r²SCAN gives Y on Ca's site in CaF2 (space group Fm-3m) (remark: this charge state isn't settled) a distance between Y and its nearest neighbor F in the 0 charge state of 2.39 Å and a displacement of Y from the lattice site in charge state 0 of 0.00 Å.
DD-RSH-CAM predicts that an Y_Al center in rhombohedral aluminum fluoride has a distance between Y and its nearest neighbor F in the +1 charge state of 2.07 Å, a displacement of Y from the lattice site in charge state +1 of 0.11 Å, a distance between Y and its nearest neighbor F in the 0 charge state of 2.08 Å and a displacement of Y from the lattice site in charge state 0 of 0.01 Å.